The ligand transfer F* + In(CH3)3 → CH3* + InF(CH3)2, which hands CH3 to a top Zr atom (originally bonded to 6 F) on (100) surface of β-ZrF4 (surface area of 1.54 nm² per cell) was studied in r²SCAN+rVV10, where its C-Zr separation at the saddle point (bond formed in the reaction) equals 2.32 angstrom, its In-F separation at the saddle point (bond formed in the reaction) equals 2.57 angstrom, its interatomic In-C distance in the activated complex (bond cleaved by the reaction) equals 2.75 angstrom, its interatomic F-Zr distance in the activated complex (bond cleaved by the reaction) equals 1.94 angstrom and its lower bound on the magnitude of the transition-state imaginary frequency equals 47 cm⁻¹.